r2SCAN predicts that Na6Ga3Al3Te4O24 (space group #220) has a net magnetization of 0.00 μ_B/atom.
r2SCAN gives Ag20Bi3TcF32 (space group #82) (remark: the magnetic order is undecided) a net magnetization of 0.07 μ_B/atom.
r2SCAN gives SrB2O3F2 (space group #4) a theoretical density of 4.10 g/cm3, an energy relative to competing phases of 9 meV per atom and an atomization energy per atom of 6.25 eV/atom.
the study of adsorption in HSE06+D4 (starting from r2SCAN's structures) gives the ZnBeTe2(11-20) surface (space group #160) (slab: large) an adsorption energy E_ads of CO calculated using HSE06 with the D4 dispersion correction of -0.89 eV.
r2SCAN predicts that the Ti2RuCu2(105) surface (space group #139) has a surface energy γ of 2.25 J/m^2.
r2SCAN+rVV10 predicts that the (10-17) surface of Mg9Zn2As4Te5 (space group R-3m) has a surface energy γ of 0.66 J/m^2.
r2SCAN+rVV10 predicts that Cs2Ni15Ir3In16Sb4 (space group #160) has a theoretical density of 8.52 g/cm3, an energy relative to competing phases of 57 meV per atom, an atomization energy per atom of 4.01 eV/atom and a total density of states (TDOS) at EF of 0.47 per eV per atom.
r2SCAN gives a neutral Zr vacancy in ZrSnO3 (space group R-3) (Zr-rich) a formation energy E_f of 11.71 eV.
r2SCAN predicts that RhGaAl (space group F-43m) has a mean atomic volume of 16.5 Å³ per atom.
r2SCAN gives InTi4N5 (space group #162) a net magnetization of 0.00 μ_B/atom.
r2SCAN predicts that TaGa2 (space group #139) has an E_form of 0.04 eV/atom.
r2SCAN+rVV10 gives Tl3BaV5O15 (space group #2) a mean atomic volume of 16.4 Å³ per atom.
r2SCAN+U gives Li16Ni4SiO4(PO4)7 (space group #1) a mean atomic volume of 10.7 Å³ per atom.
r2SCAN gives C3Bi2Se2 (space group #164) an E_form of -0.11 eV/atom.
r2SCAN+rVV10 predicts that MgSn2(BO3)2(CO3)2 (space group R-3) has a net magnetization of 0.00 μ_B/atom.
r2SCAN gives InGaN2 (space group #21) a theoretical density of 6.61 g/cm3, an energy relative to competing phases of 50 meV per atom and an atomization energy per atom of 4.03 eV/atom.